Crystal  Symmetry  Functional  Surface energy [J/m^2]
ordered Ga0.5Al0.5P(100) surface  P-4m2, no. 115  r²SCAN  0.98